DFT results

a-InGaZnO₄ (cooling rate 270 K/ps), O atom (of a hydroxyl; neighbours Ga at 1.86 Å (which has 4 O), In at 2.20 Å (5 O); H at 0.967 Å; 0.97 Å from the defect) at interstitial H (charge -1; as a hydroxyl; nearest metals Ga at 2.5 Å, In at 2.7 Å, Zn at 3.0 Å, In at 3.4 Å and In at 3.5 Å) by r2SCAN ΔSCF (remark: a learned potential made the glass; it may ionize in a larger cell; metals trap two of the electrons, and in HSE06 such forms are almost never as stable as charge +1; without the cell's charged background, about 0.2 eV higher per unit of positive charge) -> O 1s core-level binding energy shift relative to the O average in the defect-free film 2.09 eV